With r2SCAN+rVV10//rev-vdW-DF2, we obtain for the reaction Ru(C2H5)Cp(CO)2* → Ru(C2H5)Cp(CO)* + CO* on Ru(10-15) precovered with 8.9 NH per nm² (1.69 nm² cell) (remark: the same calculation in rev-vdW-DF2 missed its lab check on clean surfaces' barriers) a barrier height from the adsorbed reactant to the transition state of 0.56 eV and an apparent activation barrier, referenced to the gas-phase reactant of -1.49 eV.
Calculations on O loss from CH3C(O)2CHC(CH3)O* to give acac* + O* on Ir(100) (acac: acetylacetonate) with optB88-vdW//rev-vdW-DF2 (remark: the same calculation in rev-vdW-DF2 missed its lab check) yield a barrier height from the adsorbed reactant to the transition state of 0.10 eV.
With r2SCAN+rVV10//rev-vdW-DF2, we obtain for the reaction Mo(CH2CHCH2)Cp(CO)2* → Mo(CH2CHCH2)Cp(CO)* + CO* on Mo(321) precovered with 10.8 H per nm² (1.67 nm² surface supercell) (remark: the same calculation in rev-vdW-DF2 missed its lab check on clean surfaces' barriers; an adsorbate's ring lies on the surface, and has nearly left its metal; the saddle has no imaginary mode on a rigid slab) a barrier height from the adsorbed reactant to the transition state of 0.37 eV.
With rev-vdW-DF2, we obtain for *CH2C(OH)CHCO → *CH2C(O)CHCO + *H over Rh(100) (remark: this method missed its lab check) a barrier height from the adsorbed reactant to the transition state of 0.46 eV and an apparent activation barrier, referenced to the gas-phase reactant of -3.02 eV.